Calculated properties

We ran r2SCAN+rVV10 on Zn4Se3Cl2 (space group P2_1, no. 4) and found that its formation energy is -0.98 eV/atom.
We ran DFT (r2SCAN) on HgAl2Te4 (space group Pmn2_1, no. 31) and found that its formation energy is -0.47 eV/atom.